Simulation summary

DFT-PBEsol gives Sc6Ni2RuIr3 (space group C2/m) (remark: doubtful: it relaxed to a cell whose proportions differ from the given one's by over 8%) a density of states within about 0.4 eV of the Fermi energy of 0.435 states/eV per atom, a polycrystalline shear modulus in the Voigt-Reuss-Hill approximation of 63.56 GPa, a Hill-averaged Young's modulus of 168.0 GPa, a maximum zone-centre vibrational frequency of the computational cell of 292.8 cm^-1, an energy of mixing ΔE_mix (reference states: Sc2RuIr and Sc2NiIr, both in space group P4/mmm) of -11.78 meV per atom and a Poisson's ratio (Hill) of 0.322.

r2SCAN+rVV10 gives InSbS3 (space group Pmn2_1) a volume per atom of 25 A^3/atom.

DFT-PBEsol gives Ni5Fe4 (space group I4/mmm) a theoretical band gap of 0.0 eV.

DFT-r2SCAN predicts that CoMgGe (space group P4/nmm) (+1.5% biaxial strain in the (001) plane, other dimensions held) has a density of states within about 0.2 eV of the Fermi energy of 0.558 states/eV per atom, an energy relative to the unstrained structure of 5.375 meV per atom and an average in-plane stress (tensile positive) of 3.470 GPa.

HSE06+D3(BJ) gives CdSn3O4 (space group Amm2) (-1% biaxial strain in the (001) plane) a frequency of the lowest Γ-point optical mode (negative values denote imaginary frequencies) of 76.64 cm^-1.

DFT-r2SCAN predicts that BeAg2SiTe4 (space group I-42m) has a hole effective mass (harmonic mean over directions) of 0.214 m_0.

MACE-MPA-0 (machine-learned potential) predicts that ordered W0.25Mo0.75N (space group P-3m1) has a volume per atom of 10 A^3/atom.

DFT-HSE06 gives GaLiPdBa (space group R3m) an elastic Debye temperature θD of 177.2 K.